crystal	symmetry	system	measured	method	remark	result
triclinic Al11Mn4	-	Fe atom occupying an Al lattice site (site 3 of 6), substitution level 1/22	-	PBEsol	-	lattice constant a 4.978 angstrom; cell length b 5.008 angstrom; c lattice constant 8.670 angstrom; doped-site bond distance d_avg, averaged over the 12 nearest neighbours 2.664 angstrom; volume change per atom -0.294 %
CrBe2	P63/mmc, #194	-	a = 4.239, c = 6.919 Å (MgZn2 type)	PBE	doubtful	lattice constant a 4.203 angstrom; c lattice constant 6.893 angstrom